First-principles data

At the HSE06@PBE level, ordered Ga$_{0.5}$Al$_{0.5}$N (#31) shows a calculated band gap E$_g$ of 4.27 eV.